Cl substituting for Ni at the coincidence interface of NiAl(110) with bcc Ta(110), one solute atom per 0.70 nm², matched at 2:3 surface cells, rotated by 0°, Ta strained by 0.1% and 0.1%; r2SCAN (remark: not checked against measurements; an idealized interface, with no sites tried inside the Ta; the conductor would break within itself first); free-surface segregation energy from a substitutional site in bulk NiAl (negative if bound) (solute on the NiAl fracture surface) -4.94 eV
substitutional Ti on Al sites at the NiAl(110)/O-terminated α-quartz SiO2(0001) coincidence interface, one solute atom per 1.74 nm², matched at 15:8 surface cells, rotated by 30°, SiO2 strained by 2.9% and 0.8%; r2SCAN (remark: not checked against measurements; an idealized interface, with no sites tried inside the SiO2; the partner has distorted; the conductor would break within itself first; the fracture surfaces are metastable; the bare oxygen-rich face may have a lower form); free-surface segregation energy from a substitutional site in bulk NiAl (negative if bound) (solute on the NiAl fracture surface) -0.10 eV
Cl substituting for Al at the coincidence interface of NiAl(110) with Ta-terminated WC-type TaN(0001), one solute atom per 1.51 nm², matched at 13:20 surface cells, rotated by 16.1°, TaN strained by 1.5% and -0.6%; r2SCAN (remark: not checked against measurements; an idealized interface, with no sites tried inside the TaN; the host has moments that may be an artifact; the conductor would break within itself first); free-surface segregation energy from a substitutional site in bulk NiAl (negative if bound) (solute on the TaN fracture surface) -5.46 eV
P in place of Ni at the NiAl(110) / 3C-SiC(111) (Si-terminated) coincidence interface, one solute atom per 1.16 nm², matched at 10:14 surface cells, rotated by 10.9°, SiC strained by 1.4% and -0.6%; r2SCAN (remark: not checked against measurements; an idealized interface, with no sites tried inside the SiC); free-surface segregation energy from a substitutional site in bulk NiAl (negative if bound) (solute on the NiAl fracture surface) -2.02 eV
Cl in place of an interfacial Ni atom in the NiAl(110)/Ru(0001) coincidence cell, one solute atom per 0.93 nm², matched at 8:15 surface cells, rotated by 30°, Ru strained by -0.2% and -2.2%; r2SCAN (remark: not checked against measurements; an idealized interface, with no sites tried inside the Ru; the conductor would break within itself first); free-surface segregation energy from a substitutional site in bulk NiAl (negative if bound) (solute on the Ru fracture surface) -5.01 eV